Relaxed structures from a DFT study of Gd on Mg's site in MgZn3Se4 (P-43m)

They can include metastable forms and reference structures, such as a clean host or a free molecule. Learned potentials proposed many of the starting structures, and made any amorphous part.

A periodic cell (GdMg5Se24Zn18, charge +1), relaxed in DD-RSH-CAM:
48
Lattice="-5.7376 -5.7376 5.7376 -5.7376 5.7376 5.7376 -5.7376 0 -11.4751" pbc="T T T"
Se -10.033 -1.469 -7.178
Se -7.174 1.439 -7.22
Zn -8.533 -2.805 -5.756
Mg -5.719 0 -5.748
Zn -8.544 2.811 -5.712
Se -7.166 -1.431 -4.271
Se -10.01 1.454 -4.283
Se -9.896 -4.165 -4.168
Se -13.041 4.152 -4.169
Zn -14.285 0.02 -2.921
Zn -8.595 0.006 -2.869
Zn -2.934 -0.025 -2.939
Zn -5.739 2.867 -2.87
Zn -11.482 -2.8 -2.81
Zn -11.433 2.804 -2.811
Se -4.275 -1.459 -1.464
Se -7.198 1.473 -1.473
Se -10.006 4.274 -1.462
Se -7.177 -4.256 -1.44
Se -10.003 -1.424 -1.44
Se -12.935 1.434 -1.434
Zn -8.604 -2.859 -0.004
Mg -11.461 0.003 0.033
Mg -5.75 0.004 -0.037
Zn -8.605 2.855 -0.004
Se -10.031 -4.256 1.433
Se -7.206 -1.425 1.434
Se -4.273 1.436 1.428
Se -12.935 -1.461 1.458
Se -10.011 1.472 1.466
Se -7.205 4.272 1.455
Zn -5.723 -2.801 2.802
Zn -5.774 2.808 2.805
Zn -14.275 -0.025 2.931
Zn -8.613 0.005 2.861
Zn -2.926 0.02 2.915
Zn -11.469 2.868 2.863
Se -7.31 -4.166 4.158
Se -4.176 4.163 4.17
Se -10.043 -1.43 4.264
Se -7.198 1.455 4.274
Gd -5.743 -5.73 5.742
Zn -8.674 -2.806 5.746
Mg -11.492 -0.002 5.742
Mg -5.737 0.012 5.735
Zn -8.666 2.808 5.701
Se -7.178 -1.47 7.173
Se -10.035 1.438 7.211

A periodic cell (GdMg5Se24Zn18, net moment 1 μB), relaxed in DD-RSH-CAM:
48
Lattice="-5.7376 -5.7376 5.7376 -5.7376 5.7376 5.7376 -5.7376 0 -11.4751" pbc="T T T"
Se -7.126 1.372 -7.242
Zn -8.549 -2.839 -5.775
Mg -5.687 -0.044 -5.759
Zn -8.522 2.672 -5.703
Se -7.165 -1.436 -4.275
Se -10.006 1.381 -4.263
Se -9.895 -4.109 -4.104
Zn -2.91 -0.008 -2.943
Zn -11.412 2.873 -2.911
Zn -5.747 2.864 -2.891
Zn -11.568 -2.753 -2.839
Zn -8.599 -0.033 -2.841
Zn -14.623 0.225 -2.58
Se -4.25 -1.469 -1.505
Se -12.844 1.521 -1.454
Se -7.19 1.459 -1.48
Se -9.958 4.265 -1.48
Se -7.16 -4.263 -1.45
Se -10.023 -1.449 -1.427
Mg -5.737 -0.035 -0.073
Zn -8.597 -2.866 -0.015
Mg -11.469 0.017 0.008
Zn -8.58 2.854 -0.002
Se -10.029 -4.265 1.415
Se -12.949 -1.477 1.418
Se -7.201 -1.434 1.421
Se -4.251 1.374 1.372
Se -10.001 1.462 1.454
Se -7.167 4.257 1.471
Zn -5.7 -2.833 2.806
Zn -2.85 -0.037 2.833
Zn -5.785 2.67 2.779
Zn -11.46 2.864 2.846
Zn -14.266 -0.013 2.905
Zn -8.64 -0.037 2.852
Se -7.369 -4.106 4.15
Se -4.186 3.886 4.177
Se -10.065 -1.455 4.268
Se -4.276 -1.45 4.275
Se -7.219 1.374 4.265
Mg -11.47 0.008 5.748
Zn -8.562 2.868 5.675
Zn -8.647 -2.754 5.818
Mg -5.775 -0.054 5.772
Se -10.013 1.519 7.118
Se -7.136 4.272 7.136
Se -7.311 -1.342 7.3
Gd -11.214 0.18 11.214

A periodic cell (GdMg5Se24Zn18, charge -1), relaxed in DD-RSH-CAM with forces of up to 0.11 eV/Å left:
48
Lattice="-5.7376 -5.7376 5.7376 -5.7376 5.7376 5.7376 -5.7376 0 -11.4751" pbc="T T T"
Se -7.112 1.522 -7.215
Zn -9.168 -3.365 -6.279
Mg -11.436 0.096 -5.77
Mg -5.842 -0.054 -5.696
Zn -8.543 2.828 -5.718
Se -7.325 -1.552 -4.373
Se -12.832 -1.492 -4.375
Se -9.983 1.502 -4.252
Se -9.863 -4.209 -3.986
Zn -14.207 0.011 -2.973
Zn -3.051 -0.04 -2.977
Zn -5.842 -2.792 -2.912
Zn -8.517 -0.023 -2.919
Zn -11.43 2.908 -2.853
Zn -11.404 -2.74 -2.781
Se -4.357 -1.445 -1.461
Se -12.83 1.429 -1.506
Se -7.186 1.477 -1.457
Se -7.182 -4.211 -1.38
Se -9.962 -1.348 -1.392
Se -10.022 4.282 -1.386
Zn -8.616 2.834 0.016
Zn -8.559 -2.758 0.088
Mg -5.824 -0.039 0.05
Mg -11.453 0.052 0.068
Se -4.291 1.519 1.342
Se -10.096 -4.241 1.374
Se -1.492 -1.465 1.493
Se -12.939 -1.43 1.481
Se -10.021 1.506 1.522
Se -7.22 4.291 1.458
Se -7.097 -1.533 1.585
Zn -8.544 -0.016 2.794
Zn -2.828 0.188 2.799
Zn -5.758 2.82 2.808
Zn -11.468 -2.862 2.873
Zn -14.255 -0.038 3.042
Zn -5.195 -3.351 3.422
Se -7.491 -4.196 4.091
Se -10.071 -1.355 4.232
Se -4.205 -1.162 4.207
Se -7.216 1.503 4.26
Gd -5.616 -5.512 5.596
Zn -8.679 -2.747 5.671
Zn -8.626 2.921 5.683
Mg -11.497 0.038 5.764
Se -9.923 1.426 7.113
Se -9.865 -1.586 9.861

A periodic cell (GdMg5Se24Zn18, charge -3), relaxed in DD-RSH-CAM with forces of up to 0.13 eV/Å left:
48
Lattice="-5.7376 -5.7376 5.7376 -5.7376 5.7376 5.7376 -5.7376 0 -11.4751" pbc="T T T"
Se -7.121 1.613 -7.129
Zn -9.229 -3.288 -6.307
Mg -5.872 -0.034 -5.715
Zn -8.625 2.889 -5.716
Se -12.734 -1.38 -4.369
Se -12.757 3.984 -4.368
Se -7.262 -1.562 -4.323
Se -9.948 1.376 -4.319
Se -4.431 1.504 -4.333
Se -9.829 -4.123 -3.949
Zn -14.247 -0.049 -2.962
Zn -8.508 -0.048 -2.912
Zn -3.084 0.053 -2.892
Zn -11.388 2.697 -2.851
Zn -5.805 -2.79 -2.829
Zn -11.417 -2.696 -2.746
Se -12.892 1.382 -1.452
Se -7.249 1.511 -1.491
Se -4.326 -1.437 -1.369
Se -10.075 4.25 -1.413
Se -7.178 -4.231 -1.334
Se -9.942 -1.324 -1.331
Mg -5.881 0.017 0.04
Zn -8.639 2.86 0.037
Zn -8.587 -2.8 0.128
Mg -11.488 0.043 0.114
Se -4.649 1.714 1.319
Se -7.134 -1.504 1.545
Se -12.993 -1.411 1.52
Se -10.043 1.515 1.537
Se -7.344 4.384 1.481
Zn -2.422 0.371 2.348
Zn -8.649 -0.098 2.831
Zn -11.462 -2.774 2.933
Zn -5.902 2.945 2.907
Zn -14.302 -0.006 3.06
Zn -5.211 -3.227 3.401
Se -3.93 -1.051 3.917
Se -7.519 -3.996 3.981
Se -7.255 1.419 4.241
Se -10.007 -1.454 4.308
Mg -5.56 -0.006 5.486
Gd -5.834 -5.305 5.72
Mg -11.47 -0.066 5.732
Zn -8.623 2.783 5.728
Zn -8.093 -3.512 6.414
Se -9.992 1.371 7.157
Se -9.981 -1.483 9.947

A periodic cell (GdMg5Se24Zn18, charge -2, net moment 1 μB), relaxed in DD-RSH-CAM with forces of up to 0.11 eV/Å left:
48
Lattice="-5.7376 -5.7376 5.7376 -5.7376 5.7376 5.7376 -5.7376 0 -11.4751" pbc="T T T"
Se -9.816 -1.064 -7.324
Se -7.148 1.596 -7.208
Zn -9.221 -3.302 -6.226
Mg -5.893 -0.041 -5.751
Mg -11.395 0.098 -5.809
Zn -8.591 2.899 -5.719
Se -7.299 -1.558 -4.357
Se -4.416 1.478 -4.384
Se -12.797 -1.376 -4.293
Se -9.963 1.489 -4.254
Se -12.907 4.191 -4.286
Se -9.845 -4.188 -3.933
Zn -3.085 -0.078 -3.034
Zn -5.831 -2.823 -2.897
Zn -14.289 0.022 -2.881
Zn -8.527 -0.042 -2.922
Zn -11.395 -2.714 -2.774
Zn -11.446 2.837 -2.841
Se -4.346 -1.458 -1.457
Se -7.201 1.48 -1.486
Se -7.149 -4.262 -1.356
Se -9.93 -1.356 -1.355
Se -12.88 1.436 -1.435
Se -10.041 4.248 -1.383
Mg -5.844 -0.023 0.013
Zn -8.631 2.795 0.027
Zn -8.549 -2.813 0.108
Mg -11.463 0.034 0.082
Se -4.427 1.536 1.392
Se -7.244 4.276 1.427
Se -7.101 -1.512 1.547
Se -12.918 -1.442 1.529
Se -10.011 1.455 1.557
Zn -2.699 0.277 2.61
Zn -11.395 -2.829 2.943
Zn -8.58 -0.115 2.879
Zn -5.791 2.893 2.883
Zn -14.268 -0.054 3.054
Zn -5.192 -3.225 3.408
Se -7.508 -4.126 3.82
Se -7.234 1.479 4.259
Se -9.925 -1.518 4.387
Gd -5.856 -5.262 5.683
Mg -11.423 -0.038 5.745
Zn -8.627 2.873 5.705
Zn -8.32 -3.123 5.945
Se -9.951 1.429 7.147
Se -9.998 -1.46 9.99
